Calculated properties

r²SCAN on r²SCAN+rVV10 geometries gives HfS2 (P-3m1) with As on 1.04% of the S sites (3.1×10²⁰ cm⁻³) (bulk layered crystal, periodic array of neutral dopants, at the undoped r2SCAN+rVV10 lattice, no spin-orbit coupling) (remark: not checked against measurements; the valence band edge is ill-defined) a calculated centre of gravity of the majority-spin impurity band in the band gap above the top of the valence band of 0.06 eV, a calculated lowest energy of the dopant-induced majority-spin band in the gap, referenced to the top of the valence band of -0.01 eV, a calculated majority-spin in-gap impurity band maximum above the valence band edge of 0.17 eV, a proportion of majority-spin in-gap impurity band states occupied by electrons of 100 %, a proportion of the impurity-induced majority-spin gap states residing on arsenic of 20 % and a total projected weight on As's neighbors of the in-gap impurity states in the majority spin channel of 10 %. HSE06 gives substitutional Zn on an Al site near the amorphous Al2O3/amorphous InGaZn4O7 interface (1.9 Å into the amorphous Al2O3 from interface 2, at a site bonded to 5 O) (remark: one site in one model; a metastable level; involves a charge at which the stack's own anions bond to each other; not converged with the cell's size; this method missed its lab check) an E(+1/0) − E_V, with E_V of amorphous InGaZn4O7 of 1.35 eV, an E_CBM(a-InGaZn4O7) − ε(+1/0) of 1.13 eV, an E(+1/0) − E_V, with E_V of amorphous Al2O3 of 1.34 eV and an E_CBM(a-Al2O3) − ε(+1/0) of 4.10 eV. binary-encounter-Bethe (BEB) theory on G0W0 levels//ωB97X-D3(BJ) predicts that gaseous SiHF (name: fluorosilylene) (remark: not checked against measurements) has a 10 eV total electron ionisation (EI) cross-section of 0.0431 Å², a 12 eV total electron ionisation (EI) cross-section of 0.413 Å², a 15 eV total electron ionisation (EI) cross-section of 0.921 Å², a 20 eV total electron ionisation (EI) cross-section of 1.93 Å², a 30 eV total electron ionisation (EI) cross-section of 3.41 Å² and a 50 eV total electron ionisation (EI) cross-section of 4.54 Å². r²SCAN predicts that a Ga atom (with a share of the trapped electrons; neighbours O at 1.84, 1.87 and 1.88 Å; nearest metal In at 2.60 Å; 2.95 Å from the defect) at an O vacancy holding one H (charge -1; as H on metal; the missing O was bonded to 3 In and 1 Zn; nearest metals In at 2.0 Å, Zn at 2.2 Å, In at 2.3 Å, In at 2.3 Å and Ga at 3.0 Å) in amorphous 3:1:1 indium-gallium-zinc oxide (remark: such values missed their lab check; a learned potential made the glass; it may ionize in a larger cell; metals trap two of the electrons, and in HSE06 such forms are almost never as stable as charge +1; includes a lasting rearrangement of the glass) has a ⁷¹Ga quadrupolar coupling constant C_Q of -14.4 MHz and an electric-field-gradient (EFG) asymmetry η of 0.16. r²SCAN+rVV10 with HSE06 band edges gives a Br atom occupying a Te lattice site in hexagonal molybdenum ditelluride (remark: this method missed its lab check) a highest thermodynamically stable charge state of 1 e and a lower end of the stable charge-state range of 0.00 e. r²SCAN+rVV10 gives the reaction NH3 → NH2* + H* (dissociative adsorption) on bare Ge(100), with buckled dimers (p(2×2)) (1.28 nm² cell) a new H-Ge bond length in the product of 1.53 Å and a new N-Ge bond length in the product of 1.86 Å. r²SCAN predicts that an In atom (bonded to 5 O at 2.09 to 2.32 Å) in indium zinc oxide (amorphous, 2 In per 1 Zn) (defect-free, quenched sample 3) (remark: such values missed their lab check, which had only other elements; a learned potential made the glass) has an indium-115 quadrupolar coupling C_Q of 433 MHz and an electric-field-gradient (EFG) asymmetry η of 0.10. PBEsol gives polar orthorhombic HfO2 (space group Pca2_1) with 3.12% of the cations replaced by Al and 3.12% by P (stress-free, one quasi-random Hf30AlPO64 cell, uniform polarization reversal with the polar and spacer layers swapping roles) (remark: not checked against measurements; a more distorted form of the stress-free polar phase is lower; another path to the same state is lower) an energy barrier to polarisation reversal, ΔE_b of 60.7 meV per formula unit. r²SCAN predicts that Ta interstitial migration in zircon-type hafnium silicate (path: the lowest for long-range travel along one line, charge +2) (remark: a rival form or path lies close; the supercell may bias an open shell's anisotropy; not checked against measurements) has a migration barrier at a hydrostatic volumetric strain of -1.5% of 0.273 eV, a migration barrier at a hydrostatic volumetric strain of +1.5% of 0.228 eV, a migration energy at -2% biaxial strain in the (001) plane of 0.463 eV, a minimum hopping barrier among orientations at ε = -1% under uniaxial stress σ ∥ [100] of 0.401 eV and a minimum hopping barrier among orientations at ε = +1% under uniaxial stress σ ∥ [100] of 0.279 eV. HSE06 gives a defect pair of a C atom occupying an O lattice site and an O vacancy in β-gallium(III) oxide [C2/m] (on the O site with 3 Ga neighbours at a mean 1.91 Å and the O site with 4 Ga neighbours at a mean 2.01 Å, net spin 0 μB at charge +2 and 1 μB at charge +1, in a metastable form at charge +2) (remark: one charge is never the lowest (negative U); the host also self-traps holes; such energies were too low in their lab check) an E_em for hole capture at q = +1 (vertical, if radiative) of 0.87 eV and a vertical photoionization energy for hole emission from charge state +2 of 2.74 eV. LAK on r²SCAN geometries gives an O atom (bonded to 3 In; 3.81 Å from the defect) at interstitial H (charge +1; as a hydroxyl; nearest metals In at 2.5 Å, In at 2.6 Å, In at 2.7 Å, In at 2.8 Å and In at 2.9 Å) in amorphous In2O3 (remark: such values missed their lab check; a learned potential made the glass) an oxygen-17 quadrupolar coupling C_Q of 4.09 MHz. optB88-vdW//rev-vdW-DF2 gives SiHCl2 adsorbed on the Cl-precovered (8.1 nm⁻²), Si-terminated (112) surface of tetragonal MoSi2 (1.24 nm² cell) (remark: the same calculation in rev-vdW-DF2 missed its lab check on clean surfaces; the surface itself rearranges; the layer rearranges into a lower form than its reference; the layer has a lower arrangement that the search missed; may include a further rebuilding of the surface) a formation energy E_f with respect to gaseous HCl, SiH4 and H2 of -1.07 eV. harmonic transition-state theory on rev-vdW-DF2 gives Co(CO)2(ads) → Co(CO)(ads) + CO(ads) on CoAl(110) (Al/Co termination, Al precoverage 13.2 nm⁻²) (0.91 nm² cell) (remark: this method missed its lab check on clean surfaces' barriers) a base-10 logarithm of the forward reaction rate constant in s⁻¹ at 200 °C of 5.9, a base-10 logarithm of the forward reaction rate constant in s⁻¹ at 300 °C of 7.1, a base-10 logarithm of the forward reaction rate constant in s⁻¹ at 400 °C of 8.0 and a log₁₀(k_−1/s⁻¹), reverse step, per site with θ = 1 for each reacting adsorbate, T = 300 °C of 3.6. r²SCAN ΔSCF on r²SCAN+rVV10 geometries gives an N atom (in C12H29N3Ta; bonded to 2 C and Ta, and to Ga of the surface) of the adsorbed product of the step O-H* + Ta(NtBu)(NEt2)3 → O-Ta(NtBu)(NEt2)2* + HNEt2 on a-InGaZnO4 functionalized with OH at 6.9 groups/nm² (coverage 0.86 per nm²) (remark: its lab check passed, but had no case like this; one small patch, and a learned potential made the glass; the surface is metastable, as it has a lower form; the product may have lower forms) a BE(N 1s) relative to E_vac of the surface prior to adsorption (single-line experimental calibration) of 403.27 eV. ωB97M-V//ωB97X-D3(BJ) predicts that the gas-phase DEA channel Y(NCO)3 + e⁻ → Y(NCO)2⁻ + NCO (remark: not checked against measurements) has a thermochemical onset at 0 K of 3.67 eV. HSE06 gives a Sr atom occupying a Zr lattice site in baddeleyite (zirconium dioxide) (charge -1, spin 1/2, about C1 symmetry, nucleus: Zr with 7 O at 2.05 to 2.25 Å, 3.14 Å from the atom with the most spin) (remark: this charge is never the stable one; the isotropic part is numerically unsure by about 3 MHz; the isotropic part lacks core polarization) an a_iso(⁹¹Zr) of 4.09 MHz. r²SCAN+rVV10 gives the band of the bend of OH bonded to Si (mixed with the Si-O stretch of OH bonded to Si; the lower in wavenumber of 2 such; one mode per cell) at the reacting site before the step Hf-O-H* + AlMe3 → Hf-O-AlMe2* + CH4 (earlier: HfCl4 binds at O-H and loses Cl as HCl, then H2O replaces the grafted group's Cl with OH, releasing HCl (three times)) on α-cristobalite SiO2(101) with 4.9 single silanols per nm² (1.6 nm² cell) (remark: such values missed their lab check in r2SCAN+rVV10) an ω_harm of 987 cm⁻¹. r²SCAN+rVV10//rev-vdW-DF2 gives Sc(MeCp)3 adsorbed on Al/Sc-terminated Al3Sc(111) precovered with 2.0 (MeCp) per nm² (2.03 nm² cell) (remark: the same calculation in rev-vdW-DF2 missed its lab check on clean surfaces; the surface itself rearranges) an adsorption energy E_ads (negative = bound) of -1.05 eV and an adsorption energy difference from the bare surface (positive if weaker) of 0.59 eV. r²SCAN gives a Zn atom (bonded to 5 O; to 4 O without the defect; 3.23 Å from the defect) at an O vacancy holding one H (charge -1; as H on metal; the missing O was bonded to 1 In, 1 Ga and 2 Zn; nearest metals Zn at 1.6 Å, Ga at 1.7 Å, Zn at 2.0 Å, In at 2.6 Å and Zn at 3.2 Å) in amorphous 4:2:3 indium-gallium-zinc oxide (remark: such values missed their lab check; a learned potential made the glass; it may ionize in a larger cell; metals trap two of the electrons, and in HSE06 such forms are almost never as stable as charge +1) an electric quadrupole interaction constant C_Q(⁶⁷Zn) of 37.5 MHz and an electric-field-gradient (EFG) asymmetry η of 0.39. r²SCAN+rVV10 gives polar orthorhombic Hf0.5Zr0.5O2 (space group 29) with cation-site Sr at 3.12% and compensating O vacancies on 1.56% of the O sublattice ((111) film at -3% biaxial strain, one quasi-random Zr16Hf15SrO63 cell, uniform polarization reversal with oxygen crossing the cation planes, through Pbcm) (remark: not checked against measurements) an energy barrier to polarisation reversal, ΔE_b of 117.1 meV per formula unit, an energy difference between the reversed and initial states at fixed dopant positions of -2.2 meV per formula unit, a ferroelectric polarization P_s along c, half of the total reversal 2P_s of 62.1 μC/cm² and a spontaneous polarisation normal to the film surface, P_s,⊥ of 37.5 μC/cm². HSE06 on r²SCAN geometries gives an O atom (bonded to 1 In, 1 Ga and 2 Zn at 1.83 to 2.22 Å) in amorphous In-Ga-Zn oxide (In:Ga:Zn = 1:3:2) (defect-free, quenched sample 6) (remark: such values missed their lab check; a learned potential made the glass) an oxygen-17 quadrupolar coupling C_Q of -4.42 MHz. r²SCAN predicts that an O atom (bonded to 4 Zn; 3.06 Å from the defect) at an O vacancy holding one H (charge +1; as H on metal; the missing O was bonded to 1 Ga and 3 Zn; nearest metals Zn at 1.8 Å, Zn at 2.0 Å, Zn at 2.3 Å, Ga at 2.9 Å and Zn at 3.4 Å) in amorphous 2:1:3 indium-gallium-zinc oxide (remark: such values missed their lab check; a learned potential made the glass) has an oxygen-17 quadrupolar coupling C_Q of -2.79 MHz and an electric-field-gradient (EFG) asymmetry η of 0.88. HISS gives an O vacancy with added 2 H near the interface of SiO2 on 4H-SiC(11-20) (0.6 Å into the amorphous SiO2 from interface 1) (remark: one site in one model; the passivant doesn't stay bonded at the defect; not checked against measurements) a defect passivation energy (products minus reactants) for a molecular H2 reservoir, with E_F midway between the VBM and CBM of 4H-SiC of -1.37 eV. optB88-vdW on rev-vdW-DF2 geometries gives an ordered monolayer of the phosphonic acid C18H39O3P (R-PO(OH)2 → RPO3H* + ½ H2, R = octadecyl) on bare NiAl(110) surface (4.33 molecules per nm², 1 per cell) (remark: not checked against measurements) a ΔE_rxn per molecule (vs uncoated surface + gas, negative if favourable) of -4.58 eV.